compound	system	functional	remark	a-axis soft-mode frequency [1/cm]	soft-mode frequency (E ∥ b) [1/cm]	soft-mode frequency along the c axis [1/cm]	ratio of the soft-mode dielectric strength to the ionic permittivity along a	soft-mode share of the b-axis lattice permittivity	soft-mode fraction of the ionic dielectric tensor component ε_ion,cc
(Sb, N) co-doped rutile TiO2 with 1 Sb replacing Ti and 1 N replacing O in 16 formula units	lowest-energy configuration found, zero stress, Fmm2, ideal rutile axes a ≤ b	LDA	the same calculation in r2SCAN+rVV10 missed its lab check; functionals disagree on whether it's polar; the cell is polar, so this may be a frozen ferroelectric's response; undoped rutile TiO2 comes out much too soft	70	70	57	0.10	0.10	0.60
CaTiO3-based perovskite alloy with 1 In on the Ti sublattice and 1 F on the O sublattice per 8 formula units	most favorable arrangement found, cell and ions relaxed, space group P1, referred to pseudo-cubic axes a ≤ b ≤ c	LDA	the same calculation in r2SCAN+rVV10 missed its lab check; functionals disagree on how polar it is; the cell is polar, so this may be a frozen ferroelectric's response	97	62	113	0.18	0.61	0.21
BaZrO3 perovskite with 1 Zn on Zr sites and 1 oxygen vacancy per 8 f.u.	most stable configuration found, fully relaxed, monoclinic Cm, pseudocubic a ≤ b ≤ c	PBEsol	the same calculation in r2SCAN+rVV10 missed its lab check; the cell is polar, so this may be a frozen ferroelectric's response	197	197	80	0.14	0.14	0.15
perovskite superlattice with BaTiO3 and BaSnO3 layered parallel to the (110) plane	alternating layers 1 and 1 cation planes thick, unstressed, P4mm structure, pseudocubic setting with a ≤ b	r²SCAN+rVV10	this method missed its lab check	103	103	146	0.19	0.19	0.28
anatase TiO2 supercell of 16 formula units with 1 W substituting for Ti and 2 N for O	most favorable arrangement found, cell and ions relaxed, space group Pm, axes referred to ideal anatase, a ≤ b	r²SCAN+rVV10	this method missed its lab check	247	220	336	0.69	0.10	0.54
(La, Sc) co-doped Ruddlesden-Popper Sr5Ti4O13 (2 La on Sr sites and 2 Sc on Ti sites per 2 formula units)	lowest-energy ordering found, stress-free, space group P-1, RP reference cell with a ≤ b	r²SCAN+rVV10	this method missed its lab check	61	122	191	0.14	0.52	0.19
Sr4Sn3O10 member of the Ruddlesden-Popper homologous series	P21/c space group, no applied stress, a ≤ b in the frame of the ideal RP cell	LDA	the same calculation in r2SCAN+rVV10 missed its lab check; the Ruddlesden-Popper cell can't hold tilts that may lower it	234	234	158	0.09	0.09	0.21
perovskite PbTiO3	(110) film at -2% biaxial strain, space group Pm, pseudocubic axes a ≤ b	PBEsol	the same calculation in r2SCAN+rVV10 missed its lab check; the cell is polar, so this may be a frozen ferroelectric's response; r2SCAN+rVV10 missed a lab check of how strain shifts anatase's soft mode	79	79	68	0.74	0.22	0.83